| Compound | Space group | Case | Theory | Remark | Volume per atom [Å³/atom] |
|---|---|---|---|---|---|
| Ag3CuBr8 | R-3m | - | GGA-PBEsol | - | 24 |
| V2NbGa2 | P4/mbm | - | GGA-PBEsol | - | 15 |
| TiSSe | I212121 | - | r²SCAN | - | 28 |
| ordered AuIn0.25Ga0.25Al0.5S2 | Amm2 | - | PET-OMat-S+D3(BJ) (machine-learned potential) | - | 21 |
| La3YLu2O9 | P3m1 | -2% biaxial strain in the (10-10) plane | SevenNet-0 (machine-learned potential) | - | 15 |
| CsSbN2 | Fd-3m | at 4 GPa | vdW-DF-C09 | - | 22 |
| UPd2Al3 | P6/mmm | - | PET-OMat-S (machine-learned potential) | not the ground state | 18 |
| V6MnCo | Cmmm | at 2.5 GPa | HISS | - | 12 |